Computed values

Formula; System; Functional; Remark; Result
gaseous V(OH)2; name: dihydroxovanadium; binary-encounter-Bethe (BEB) theory on G0W0 levels//ωB97X-D3(BJ); not checked against measurements; "total electron ionization cross section at 8 eV 0.0161 Å²; total electron ionization cross section at 10 eV 0.258 Å²; total electron ionization cross section at 12 eV 0.596 Å²; total electron ionization cross section at 15 eV 1.69 Å²; total electron ionization cross section at 20 eV 3.39 Å²; total electron ionization cross section at 30 eV 5.70 Å²"
GaF₃ (011̄2) with one GaF₃ unit added; reaction Ga(TMEDA)* + 3 F* → GaF3(TMEDA)(g) (TMEDA = tetramethylethylenediamine) at the added Ga atom (originally bonded to 6 F), 2.01 nm² cell; r2SCAN+rVV10; not checked against measurements; etch product desorption energy 3.83 eV
bare Co(0001); Pt atom (bonded to 7 C) of intact adsorbed Pt(MeCp)Me3, coverage 1.19 per nm²; r2SCAN ΔSCF on r2SCAN+rVV10 geometries; "not checked against measurements; at best metastable, as a reacted form is lower; less sure for a transition metal in a compound"; initial-state part of the Pt 4f7/2 shift (relative to Pt bonded to 8 C in gaseous Pt(MeCp)Me3, after adding the adsorbate-free surface's work function) 1.60 eV
lone Mn atom adsorbed on W(110) with both in-plane lattice constants expanded by 1.5%; -; r2SCAN+rVV10; not checked against measurements; adatom migration barrier for hopping in the most favourable direction 0.352 eV